Within transition-state theory on rev-vdW-DF2//r2SCAN+rVV10 (no better than guessing on published processes), the initial uptake of SiH4 with no inhibitor on Si0.5Ge0.5(100)-(2×1), with one H on each dimer atom versus amorphous SiO2 with 4.1 OH per nm² (precursor at 10 Pa) (remark: this method missed its lab check on sticking probabilities; first steps on ideal surfaces, not a film's selectivity; one patch of a glass that a learned potential made; the slab has a lower form; this approach missed its lab check on selectivity) is found to have a log10 of the uptake rate on H-terminated SiGe over that on SiO2 (400 °C) of -2.8, a log10 of the uptake rate on H-terminated SiGe over that on SiO2 (500 °C) of -2.2 and a log10 of the uptake rate on H-terminated SiGe over that on SiO2 (600 °C) of -1.7.